DFT results

With HSE06 on r²SCAN geometries, we obtain for the metal with the most spin at an O vacancy (charge +1) in amorphous In-Ga-Zn oxide (In:Ga:Zn = 3:1:2) (remark: not checked against measurements; a learned potential made the glass; this method's Ga and In couplings were 30 to 70% too small in two measured radicals; the isotropic part lacks core polarization; such forms are almost never the stable ones; some sites may ionize in a larger cell; some sites aren't minima in HSE06) an isotropic ⁶⁹Ga hyperfine coupling (mean over 6 sites where that is Ga) of 1413 MHz, an isotropic ⁶⁹Ga hyperfine coupling (lowest of 6 sites where that is Ga) of 541 MHz, an isotropic ⁶⁹Ga hyperfine coupling (highest of 6 sites where that is Ga) of 2676 MHz and a scatter (1σ) of the isotropic ⁶⁹Ga hyperfine coupling (over 6 sites where that is Ga) of 738 MHz.

Calculations on a Ga atom (neighbours O at 1.84, 1.86, 1.86 and 1.97 Å; nearest metal Ga at 2.85 Å; 4.83 Å from the defect) at an O vacancy (charge +1; the missing O was bonded to 3 Ga; nearest metals Ga at 1.8 Å, Ga at 2.1 Å, Ga at 2.6 Å, Ga at 3.1 Å and Ga at 3.1 Å) in amorphous Ga-Zn-O with Ga:Zn = 5:1 with LAK on r²SCAN geometries (remark: not checked against measurements; a learned potential made the glass; the isotropic part lacks core polarization; this form is never the stable one in HSE06) yield a ⁶⁹Ga isotropic hyperfine coupling constant of 19.2 MHz, a gallium-69 principal hyperfine value of least magnitude of 17.3 MHz, an intermediate-magnitude ⁶⁹Ga A-tensor principal component of 17.9 MHz and a ⁶⁹Ga HFC tensor principal value of greatest magnitude of 22.6 MHz.